PbSnCl4, two-dimensional (2D) nanosheet, +4% uniaxial strain along the shortest lattice vector / GGA-PBE / a-axis length: 4.512 Å / lattice parameter b: 7.433 Å / mean nearest-neighbour (NN) spacing: 2.901 Å / thickness d from the bottommost to the topmost atom: 2.914 Å / shortest Sn nearest-neighbour distance: 2.878 Å / longest Sn bond length in the first coordination shell: 2.924 Å
GeSn2N4 (space group P21/m), +3% uniaxial strain along [001], other dimensions held / r²SCAN / CBM effective mass: 0.13 m₀
trigonal TiSiC2 (space group P3m1, trigonal) / PET-OMat-S (machine-learned potential) / V/N: 11.9 Å3/atom
TaNb5 (space group P2/m) / LDA / V/N: 17.1 Å3/atom
trigonal Sn3SiGe5C9 (space group P31m, trigonal), +2% (0001) biaxial strain, out-of-plane dimension fixed / GGA-PBEsol / CBM effective mass: 0.33 m₀
orthorhombic Mg3Zn4S3Se4 (space group Imm2, orthorhombic), (001) biaxial strain, ε = -1.5% / GGA-PBEsol / V/N: 22.2 Å3/atom
FeBi2SnO6 (space group R3) / GGA-PBEsol / V/N: 13.2 Å3/atom
tetragonal BaSrHf2O6 (space group P4/mmm, tetragonal), external pressure of 2.5 GPa / GGA-PBEsol / calculated smallest direct gap: 3.785 eV
monoclinic RuRhCo2 (space group Cm, monoclinic), +2% (010) biaxial strain, out-of-plane dimension fixed / GGA-PBEsol / N(E) within ~0.2 eV of EF: 1.368 states/eV per atom / mean Fermi speed: 2.610 10⁵ m/s / spin polarization P close to the Fermi level: -1.42 % / largest on-site spin moment: 1.521 μ_B
hexagonal nickel selenide / LDA / N(E) within ~0.2 eV of EF: 0.654 states/eV per atom
Hf2Ti2NbN5 (space group R3m), +0.5% biaxial strain in the (0001) plane / PET-OMat-S (machine-learned potential) / V/N: 10.8 Å3/atom
tetragonal Al2GaAs3 (space group I-4m2, tetragonal), (110) biaxial strain, ε = +3% / SevenNet-l3i5 (machine-learned potential) (remark: without LO-TO splitting) / highest phonon wavenumber at q = 0 (without LO–TO splitting): 359 cm-1